Calculated properties

formula; space group; case; functional; remark; result; experiment
MgPbZn2Se4; I-42m; -; MACE-MPA-0 (machine-learned potential); -; energy of formation -0.70 eV/atom; -
LiHfRhGe; F-43m; -; DFT-PBEsol; doubtful; hole mass (harmonic mean over directions) 0.620 m_e; -
AlN; F-43m; at 12 GPa; SCAN+rVV10; doubtful; hole mass (harmonic mean over directions) 0.710 m_e; -
AgCu2F4; P-42m; pressure: 1 GPa; DFT (r2SCAN); -; volume 16.4 Å³/atom; -
SrPt2Zn3; C2/m; -; DFT (r2SCAN); -; energy of formation -0.64 eV/atom; -
YScO3 (yttrium orthoscandate); Pnma; -1% strain applied along the [001] axis; hybrid DFT (HSE06); -; computed band gap 6.36 eV; YScO3 (amorphous): band gap 6.0 eV (film)
Ca3CdNb2O9; P-3m1; cell parameters taken from Ca3FeNb2O9; PBEsol+SOC; -; computed smallest direct gap 2.653 eV; -
Fe7Pt2Pd5; P4/mmm; -; DFT-PBEsol; -; net moment 1.63 μB/atom; -
AuC6F5; Cmcm; -; r2SCAN+D3(BJ); doubtful: two programs disagree under rev-vdW-DF2; lattice constant a 10.06 Å; -
SrLaFeSnO6; Pc; -; vdW-DF-cx; "not the ground state; doubtful: it includes the strain energy of another functional's geometry"; energy of formation -2.59 eV/atom; -
Zr3GeP; Cmcm; -; DFT (r2SCAN); -; "density of states within about 0.2 eV of the Fermi level 0.618 states/eV per atom; shear modulus (Hill average) 55.88 GPa; Young's modulus (Hill average) 145.8 GPa; Poisson's ratio (Hill average) 0.305; longitudinal speed of sound in a polycrystal 5.651 km/s; transverse speed of sound in a polycrystal 2.993 km/s"; -
Ni3Ag6In2; C2/m; -; MS1; -; density of states within about 0.4 eV of the Fermi level 0.544 states/eV per atom; -
RuCrSb2; Pmc2_1; -; DFT-PBEsol; -; "density 8.953 g/cm³; mean distance to the nearest neighbour 2.603 Å; lattice constant a 3.869 Å; lattice constant b 6.447 Å; lattice constant c 5.898 Å; mean distance from the Sb site to its 8 nearest neighbours 2.819 Å"; -
Cs2In3I2Br3; C2/m; -; DFT-PBEsol; -; computed band gap 1.77 eV; -
Zr2TaMoGe2; Pmc21; -; DFT-PBEsol; -; density of states within about 0.4 eV of the Fermi level 0.338 states/eV per atom; -
C16H22O8; P-1; pressure: 2 GPa; evGW@r2SCAN; -; computed band gap 6.04 eV; -